Calculated properties

| formula | case | functional | remark | quadrupolar coupling constant of ⁹¹Zr [MHz] | spin density integrated over the atom's Voronoi cell [electrons] |
|---|---|---|---|---|---|
| monoclinic zirconium(IV) oxide | Al–Si defect pair (Al_Zr–Si_Zr), charge 0, spin 1/2, about C1 symmetry, nucleus: Zr with 7 O at 2.07 to 2.22 Å, 2.22 Å from the atom with the most spin | PBEsol on HSE06 geometries | a lower, rearranged state exists | -46.1 | -0.009 |